DFT results

r2SCAN+rVV10, from the Fermi surface gives 1T-molybdenum disulphide an average plasma frequency of 3.31 eV. r2SCAN+rVV10, from the Fermi surface gives rhombohedral PdTe3 (R-3m) an average plasma frequency of 7.55 eV. r2SCAN, from the Fermi surface gives tetragonal U2Ni2In (P4/mbm) an average plasma frequency of 1.67 eV. r2SCAN, from the Fermi surface predicts that NbNiH3 (Cmcm) has an average plasma frequency of 3.20 eV. r2SCAN, from the Fermi surface gives Heusler CuAuZn2 (Fm-3m) an average plasma frequency of 9.37 eV. r2SCAN+rVV10, from the Fermi surface gives monoclinic Y3Te2Se2 (C2/m) an average plasma frequency of 3.10 eV. r2SCAN, from the Fermi surface gives hexagonal CaY2S3 (P63/mmc) an average plasma frequency of 3.63 eV. r2SCAN, from the Fermi surface gives tetragonal Cu2GaAl3 (P-4m2) an average plasma frequency of 8.00 eV.